Simulation summary

Q: What does DFT-PBEsol give for a (100) slab of Ir8Nb [I4/mmm] (slab thickness = 8.2 Å)?
A: The density of states within about 0.2 eV of the Fermi level is 1.204 states/eV per atom.